In2AlGaAsSb3 (Amm2) by MACE-MPA-0 (machine-learned potential) => volume 31.4 Å³ per atom
ordered MoSe₀.₅Te₁.₅, two-dimensional (2D) nanosheet, uniaxially strained by +1% along a shortest lattice vector, transverse dimensions unchanged by r2SCAN (remark: doubtful) => electron affinity χ 4.11 eV
ordered Ge₀.₂₅Si₀.₇₅O₂ (No. 12) by PET-OMat-S (machine-learned potential) => volume 8.4 Å³ per atom
Ba1 O6 Pb1 Sr1 Zr1 (No. 25) by SevenNet-0 (machine-learned potential) => E_form -2.47 eV atom⁻¹